| crystal | space group | system | theory | remark | result |
|---|---|---|---|---|---|
| Ta2AlC MAX phase | P63/mmc | Pt substituting for Al, 1 in 8 | r2SCAN+SOC | - | density of states within about 0.4 eV of the Fermi level 0.342 states/eV per atom |
| hexagonal V<sub>3</sub>Ag<sub>2</sub>SbS<sub>6</sub> | P-62m | - | DFT (r2SCAN) | - | density of states within about 0.4 eV of the Fermi level 0.547 states/eV per atom |
| Hf2Si | I4/mcm | Ba substituting for Hf, 1 in 16 | N12 | - | density of states within about 0.4 eV of the Fermi level 0.607 states/eV per atom |
| zeta′-Au<sub>5</sub>Sn | - | In<sub>Au</sub> defect (next to 10 Au and 2 Sn), site fraction 1/20 | r2SCAN+SOC | doubtful | density of states within about 0.4 eV of the Fermi level 0.245 states/eV per atom |
| orthorhombic CrCoNiPt intermetallic | Pmmm | - | LDA (VWN) | doubtful | density of states within about 0.4 eV of the Fermi level 1.265 states/eV per atom; spin polarisation near the Fermi level 65.91 %; largest spin moment on one atom 1.981 μB |
| monoclinic Mg<sub>4</sub>Pd<sub>5</sub>Sn<sub>6</sub> intermetallic | Cm | - | hybrid DFT (HSE06) | - | density of states within about 0.4 eV of the Fermi level 0.331 states/eV per atom |
| hexagonal niobium sulfide (Nb<sub>3</sub>S<sub>4</sub>) | P6<sub>3</sub>/m | B<sub>S</sub> defect (6-fold site), site fraction 1/16 | DFT (r2SCAN) | - | density of states within about 0.4 eV of the Fermi level 0.400 states/eV per atom |
| TiCrAl6 | P4/mmm | neutral Cr vacancy, 32-atom cell | hybrid DFT (HSE06) | - | density of states within about 0.4 eV of the Fermi level 0.266 states/eV per atom; spin polarisation near the Fermi level -23.99 %; net spin moment of the cell 5.811 μB; largest spin moment on one atom 3.226 μB |
| ZrMo3S8 | Imm2 | Cl substituting for S (site 2 of 4), 1 in 16 | r2SCAN+rVV10+SOC | - | density of states within about 0.4 eV of the Fermi level 0.237 states/eV per atom |
| tetragonal VRu<sub>2</sub>Zn intermetallic | P4/mmm | Hf<sub>V</sub> defect, Hf doping level: 12.5% | DFT (PBEsol) | - | density of states within about 0.4 eV of the Fermi level 0.741 states/eV per atom |
| tetragonal Ca<sub>2</sub>RhPt<sub>3</sub>Sn<sub>4</sub> intermetallic | P-4m2 | - | hybrid DFT (HSE06) | - | density of states within about 0.4 eV of the Fermi level 0.362 states/eV per atom |
| tetragonal YPd<sub>2</sub>Zn<sub>4</sub> intermetallic | P4<sub>2</sub>/mnm | V<sub>Zn</sub><sup>×</sup> defect, cell size N<sub>atoms</sub> = 28 | DFT (PBEsol) | - | density of states within about 0.4 eV of the Fermi level 0.405 states/eV per atom |
| trigonal RhPt<sub>4</sub>Cu<sub>7</sub> intermetallic | P-3m1 | Ag<sub>Pt</sub> defect (site 1 of 2), Ag doping level: 25% | MN12-L | - | density of states within about 0.4 eV of the Fermi level 0.480 states/eV per atom |
| rhombohedral FeCo<sub>2</sub>Ni intermetallic | R3m | Ga<sub>Ni</sub> defect, Ga doping level: 11.1% | DFT (r2SCAN) | - | density of states within about 0.4 eV of the Fermi level 0.793 states/eV per atom; spin polarisation near the Fermi level -64.71 %; net spin moment of the cell 61.22 μB; largest spin moment on one atom 2.763 μB |
| tetragonal Be<sub>12</sub>Au intermetallic | I4/mmm | Cd<sub>Au</sub> defect, site fraction 1/4 | DFT (r2SCAN) | - | density of states within about 0.4 eV of the Fermi level 0.240 states/eV per atom |
| tetragonal niobium nickel silicide (NbNiSi<sub>2</sub>) | P4/nmm | Si<sub>Nb</sub><sup>×</sup> defect, cell size N<sub>atoms</sub> = 32 | DFT-LDA | - | density of states within about 0.4 eV of the Fermi level 0.570 states/eV per atom; largest spin moment on one atom 0.001 μB |